Calculated properties

With r2SCAN, we obtain for ZnTa4Ge (space group No. 124) a N(E_F) including spin-orbit coupling of 0.58 per eV per atom. With r2SCAN+rVV10 shifted to the HSE06 gap, we obtain for Y2Cs2SeS3 (space group No. 156) a n(E ⊥ c) at 589 nm of 2.32 and a real part of the refractive index for E ∥ c at 589 nm of 2.26. Calculations on Na6HF5 (space group No. 12) with r2SCAN shifted to the HSE06 gap yield an E_onset (direct absorption, α = 1/μm) of 6.96 eV, a calculated onset energy in excess of the band gap E_g of 0.15 eV, an E_onset (direct absorption, α = 10/μm) of 7.12 eV, a direct-transition absorption coefficient α(589 nm) of 0.00 per μm and an ideal solar cell efficiency for a 0.5 μm thick absorber with direct absorption only of 0.0 %. With r2SCAN+SOC, we obtain for Lu2CdSe4 (space group Fd-3m) a spin-orbit split-off energy of 0.43 eV, a valence-band spin splitting of 0.00 meV, a VB spin-splitting coefficient α of 0.00 eV Å, a spin splitting of the conduction band of 0.00 meV and a coefficient α of the linear-in-k spin splitting in the conduction band of 0.00 eV Å. Calculations on Fr3B12H12Cl (space group No. 166) with r2SCAN yield an in-plane (ab) electron effective mass of 0.40 mₑ and an electron effective mass along [001] of 0.46 mₑ. Calculations on GaK3Se3 (space group No. 12) with r2SCAN+rVV10 shifted to the HSE06 gap yield a refractive index at 589 nm at 37° to the c axis of 2.03, a real part of the refractive index for E ∥ b at 589 nm of 2.11 and a refractive index n at 49° from [100] (λ = 589 nm) of 2.13. With r2SCAN, we obtain for PuMgNa2S4 (space group No. 10) an electron effective mass at 13° from the c axis of 8.8 mₑ, an electron m* (∥ b) of 15 mₑ and an electron effective mass at 13° from the normal to the bc plane of 30 mₑ. Calculations on Sn2RhNiCa2 (space group No. 26) with r2SCAN yield a hyperbolic spectral bandwidth Δ(ħω) of 0.00 eV and a ⟨ε_2^inter⟩ (800–2500 nm) of 35. With r2SCAN+U, we obtain for Tl2Mn2O7 (space group Fd-3m) a net magnetization of 0.5 μB per atom. As measured, it has a saturation moment per atom of 0.498 μB (pyrochlore). Calculations on RbNiUTe3 (space group P21/m) with HSE06 yield a calculated band-gap energy of 0.8 eV. With r2SCAN, we obtain for RuSc2Ge2 (space group No. 12) a plasma energy ħω_p of 1.95 eV, a r.m.s. Fermi speed of 2.17 ×10⁵ m/s, a ρ_0 × λ of 31.3 ×10⁻¹⁶ Ω m², a plasma frequency along the direction where it is lowest of 1.56 eV, a maximum plasma energy ħω_p of 2.40 eV and a figure of merit ρλ along the optimal transport axis of 20.3 ×10⁻¹⁶ Ω m². Calculations on BaCF (space group No. 12) with r2SCAN yield an elastic stiffness C46 of 9.0 GPa. Calculations on SrRh2Sn (space group P63/mmc) with r2SCAN yield a nearest-neighbour bond length d(Rh–Sn) of 2.65 Å and a nearest-neighbour bond length d(Sr–Rh) of 3.12 Å. Calculations on Ag3N3O6SC (space group No. 2) with r2SCAN yield a m_e* (DOS) of 1.5 mₑ, an effective conduction band density of states (300 K) of 4.7e+19 per cm³, a splitting between the lowest and second-lowest conduction bands of 0.18 eV, an effective mass of holes of 2.1 mₑ, a m_h* (DOS) of 2.4 mₑ and an effective density of states in the valence band at room temperature of 9.3e+19 per cm³. With r2SCAN+rVV10, we obtain for PaAcS4 (space group No. 123) an Ac 6d PDOS per atom integrated over occupied states of 1.8, an Ac 5f PDOS per atom integrated over occupied states of 0.5, an occupied Ac 5f band centre relative to the VBM of -2.70 eV, a Pa 6d PDOS per atom integrated over occupied states of 2.5, a Pa 5f PDOS per atom integrated over occupied states of 1.7 and an occupied Pa 5f band centre relative to the VBM of -1.96 eV. With r2SCAN+rVV10, we obtain for Cs4CuSb2Cl12 (space group C2/m) an E_f of -1.7 eV atom⁻¹. Calculations on Y2Cu3AuAl4 (space group P-4m2) with r2SCAN yield an elastic stiffness C11 of 165 GPa, an elastic stiffness C12 of 56.0 GPa, an elastic stiffness C13 of 84.2 GPa, an elastic stiffness C33 of 150 GPa, an elastic stiffness C44 of 54.0 GPa and an elastic stiffness C66 of 45.1 GPa. With r2SCAN+U, we obtain for CuCrV4O12 (space group C2) a V_zz at the Cu nucleus of 2.08 ×10²¹ V/m², a Cu quadrupolar asymmetry parameter η_Q of 0.84, a Cu quadrupolar coupling constant C_Q (absolute value) of 11.1 MHz, a highest nuclear quadrupole resonance frequency of copper of 6.15 MHz, a V_zz at the Cr nucleus of 1.00 ×10²¹ V/m² and a Cr quadrupolar asymmetry parameter η_Q of 0.25. Calculations on ZnRhZrSc (space group No. 216) with r2SCAN yield a density of states at the Fermi level of 0.64 per eV per atom. Calculations on ReMg2SrN4 (space group No. 31) with r2SCAN yield a calculated direct gap E_g^dir of 0.30 eV and a calculated band gap including spin-orbit coupling of 0.25 eV. With r2SCAN, we obtain for Rb2NaYbF6 (space group R-3) a nearest-neighbour bond length d(Yb–F) of 2.13 Å, a nearest-neighbour bond length d(Na–F) of 2.26 Å and a nearest-neighbour bond length d(Rb–F) of 2.98 Å. Calculations on Cu2GaTe2Se (space group Cc) with r2SCAN+rVV10 yield an elastic stiffness C46 of -5.3 GPa. With r2SCAN, we obtain for Be2C (diberyllium carbide) (space group No. 225) a shear modulus G of 243 GPa, a Young modulus of 524 GPa, a Poisson's ratio ν of 0.08, a crystal density of 2.47 g/cm³, a bulk modulus B of 207 GPa and a universal anisotropy index (5G_V/G_R + K_V/K_R − 6) of 0.15. In the lab, Be2C (Fm-3m) shows a Young's modulus of 313.81 GPa (293 K), a Poisson's ratio of 0.1 and a density of 2.42 g/cm³. Calculations on C8H20Br4N2Pb (space group No. 14) with r2SCAN shifted to the HSE06 gap+SOC yield a refractive index extrapolated to infinite wavelength of 1.87, an electronic dielectric constant of 3.51, a real refractive index (589 nm) of 2.00, a long-wavelength birefringence of 0.063, a birefringence at a wavelength of 589 nm of 0.148 and an E_onset (direct absorption, α = 1/μm) of 2.32 eV.